Simulation summary

formula  space group  method  result
Ca3CmTi4O12  Pm  r²SCAN+U  electrons per atom (filled shells, Cm 6d) 1.2; band centre from the Fermi level (filled shells, Cm 6d) -6.01 eV; electrons per atom (filled shells, Cm 5f) 7.1; band centre from the Fermi level (filled shells, Cm 5f) -3.44 eV; electrons per atom (filled shells, Ti 3d) 2.0; band centre from the Fermi level (filled shells, Ti 3d) -5.94 eV
GaIr2Sr2Si  P4mm  r²SCAN  electrons per atom (filled shells, Si 3p) 3.1; band centre from the Fermi level (filled shells, Si 3p) -3.64 eV